| crystal | case | theory | remark | result |
|---|---|---|---|---|
| the reaction RhCl(PF3)2* → Rh(PF3)2* + Cl* on Rh(111) precovered with 5.1 O per nm² | 1.57 nm² cell | RPBE//rev-vdW-DF2 | the barrier may be too high, as the path starts above the reactants' lowest state | activation barrier from the adsorbed reactant 0.35 eV; energy of the transition state relative to the gas-phase reactant -0.45 eV; energy of the transition state less that on the clean surface, both relative to the gas 1.16 eV |
| Co(CO)3(NO)_ad → Co(CO)3_ad + NO_ad on Cl-precovered CoSi2(111) (Si-term., 8.1 Cl_ad/nm²) | slab area 1.12 × 10⁻¹⁴ cm² per cell | RPBE//rev-vdW-DF2 | the surface itself rearranges; only an estimate, as no saddle converged; the reactant is unbound in this method, so this means little | activation barrier from the adsorbed reactant 2.85 eV |